{"compound": "ordered AlP0.75As0.25", "space_group": "Cm", "system": "uniaxial strain ε = -1.2% along [010]", "method": "revPBE", "harmonic average of the effective mass of holes over crystal directions [m0]": 0.328}
{"compound": "SnGeSi2O8", "space_group": "Immm", "method": "rSCAN", "harmonic average of the effective mass of holes over crystal directions [m0]": 1.335}
{"compound": "ordered Mg0.4Cd0.2Zn0.4O", "space_group": "R3m", "method": "SCAN", "harmonic average of the effective mass of holes over crystal directions [m0]": 1.102}
{"compound": "titanium(IV) oxide", "space_group": "Fd-3m", "method": "LDA", "remark": "doubtful", "harmonic average of the effective mass of holes over crystal directions [m0]": 1.233, "experiment": "TiO2 (anatase, I41/amd): hole mass 0.8 m_e"}
{"compound": "SbNb2VO10", "space_group": "Pm", "method": "LAK", "harmonic average of the effective mass of holes over crystal directions [m0]": 2.184}
{"compound": "Pb3HfZr2O9", "space_group": "P3m1", "method": "r²SCAN", "harmonic average of the effective mass of holes over crystal directions [m0]": 0.869}
{"compound": "SrZnAsF", "space_group": "P4/nmm", "system": "on the lattice of SrZnPF", "method": "PBE+D4", "harmonic average of the effective mass of holes over crystal directions [m0]": 0.351}
{"compound": "hexagonal lanthanum oxysulphide", "space_group": "P-3m1", "method": "r²SCAN", "harmonic average of the effective mass of holes over crystal directions [m0]": 1.583}
{"compound": "GaAl2BN4", "space_group": "Pmm2", "method": "optB88-vdW", "harmonic average of the effective mass of holes over crystal directions [m0]": 2.215}
{"compound": "SnBiSbTe4", "system": "isolated sheet", "method": "r²SCAN", "harmonic average of the effective mass of holes over crystal directions [m0]": 0.154}
{"compound": "LaBiGa2O6", "space_group": "P-3m1", "method": "r²SCAN", "harmonic average of the effective mass of holes over crystal directions [m0]": 2.423}
{"compound": "ZrTi3O8", "space_group": "P1", "system": "+0.5% biaxial strain in the (001) plane", "method": "GGA-PBE", "remark": "doubtful", "harmonic average of the effective mass of holes over crystal directions [m0]": 2.940}